DFT results

DFT-r2SCAN predicts that an O atom (bonded to 2 In and 1 Zn; to 2 In and 2 Zn without the defect; 2.85 Å from the defect) at an O vacancy (charge +2; the missing O was bonded to 4 In; nearest metals In at 2.4 Å, In at 2.4 Å, In at 2.5 Å, In at 2.7 Å and Zn at 3.0 Å) in indium zinc oxide (amorphous, 1 In per 2 Zn) (remark: not checked against measurements; a learned potential made the glass; the structure isn't a minimum in HSE06; without the cell's charged background, about 0.2 eV higher per unit of positive charge; with the core hole its sign may differ) has an initial-state O 1s binding-energy shift (relative to its element's mean in the defect-free film) of 0.01 eV and an initial-state O 1s binding-energy shift (relative to the same atom without the defect) of 0.16 eV.